Formula	Symmetry	Functional	Shear sound speed (polycrystalline) [km s⁻¹]	Elastic-constant Debye temperature T_D [K]
Hf5 N5 O1 S1	Cm	SevenNet-l3i5 (machine-learned potential)	2.435	344.3